Simulation summary

With BEEF-vdW, we obtain for rhombohedral ordered Ge1.5Sn1.5C (space group R3m) an enthalpy of formation of 0.46 eV/atom.
Calculations on YAlSi2 (space group P-3m1) with DFT (r2SCAN) yield an enthalpy of formation of -0.50 eV/atom.
With DFT-PBEsol, we obtain for orthorhombic ordered Zn0.5Cd0.5I2 (space group P222_1) an enthalpy of formation of -0.76 eV/atom.
Calculations on orthorhombic MgGeZn2O4 (space group Pmm2) with MACE-MPA-0 (machine-learned potential) yield an enthalpy of formation of -1.70 eV/atom.
With SevenNet-l3i5 (machine-learned potential), we obtain for cubic HfNi4Pt (space group F-43m) an enthalpy of formation of -0.52 eV/atom.
Calculations on ScAlO3 (space group Pmn21) with hybrid DFT (HSE06) yield an enthalpy of formation of -3.19 eV/atom.
Calculations on Ru3CdSiGe (space group I4/mmm) with rev-vdW-DF2 (remark: doubtful: it includes the strain energy of another functional's geometry) yield an enthalpy of formation of -0.11 eV/atom.
Calculations on rhombohedral InAl3As2Sb2 (space group R3m) with PET-OMAD-S (machine-learned potential) yield an enthalpy of formation of -0.21 eV/atom.
With DFT (r2SCAN), we obtain for hexagonal NbNiAs (space group P-62m) an enthalpy of formation of -0.53 eV/atom.
Calculations on WFe3 (space group Pm-3m) with DFT (r2SCAN) yield an enthalpy of formation of 0.34 eV/atom.
Calculations on rhombohedral Cu8SF6 (space group R-3) with PBEsol+D3(BJ) (remark: doubtful: it includes the strain energy of another functional's geometry) yield an enthalpy of formation of -0.72 eV/atom.
Calculations on Ga2TeSe (space group R3m) with MACE-MPA-0+D3(BJ) (machine-learned potential) yield an enthalpy of formation of -0.45 eV/atom.
With optB88-vdW, we obtain for cubic ScCdNi4 (space group F-43m) (remark: doubtful: it includes the strain energy of another functional's geometry) an enthalpy of formation of -0.40 eV/atom.
Calculations on BiSbV2O8 (space group P2) with r2SCAN+D3(BJ)-ATM yield an enthalpy of formation of -2.06 eV/atom.
Calculations on tetragonal InSbS2 (space group P4/mmm) with DFT (r2SCAN) yield an enthalpy of formation of -0.22 eV/atom.
Calculations on trigonal Ge2NiF6 (space group P-3) with r2SCAN+rVV10 yield an enthalpy of formation of -2.16 eV/atom.